DFT results

r2SCAN+rVV10 gives tetragonal (P42/nmc) HfO2:Sr with Sr at a cation-site fraction of 3.12% and compensating V_O at an O-site fraction of 1.56% (on a (111) polar-phase template at +3% epitaxial strain, in its own energetically favored orientation, one Hf31SrO63 quasirandom configuration) (remark: the tetragonal cell is distorted, and is tetragonal only on average) an effective coordination number of Sr of 7.7, a mean bond length of Sr of 2.548 Å, an effective coordination number of Hf of 6.5, a mean bond length of Hf of 2.137 Å, an effective coordination number of O of 3.3 and a mean bond length of O of 2.142 Å.